Interstitial Cu in Si2N2O (Cmc21) (in the lowest form on its migration path) was studied in DFT-PBEsol (remark: the supercell may bias an open shell's anisotropy; not checked against measurements), where its lowest principal value of the force dipole tensor at defect charge q = 0 (positive when it dilates the crystal) equals 2.5 eV, its P_2 (q = 0), elastic dipole tensor eigenvalue with P_1 ≤ P_2 ≤ P_3 (positive for expansion) equals 2.9 eV and its largest principal value of the elastic dipole tensor in charge state 0 (positive for lattice expansion) equals 4.3 eV.
Within r2SCAN-D4/SMD//B3LYP-D4, the aqueous cleavage of the Si-H bond of Si(OSiH3)2(SiH3)-H (a cluster model of silicon's native oxide) by NH2O⁻ (3 further explicit waters, etchant at 1 mol/L, associative path) (remark: this method missed its lab check) is found to have a maximum Gibbs energy rise from the reactants or any minimum to a later transition state at 25 °C of 40.6 kJ mol⁻¹ and a log10 of the reaction rate per bond in 1/s from the Eyring equation at 25 °C with 1 M etchant of 5.7.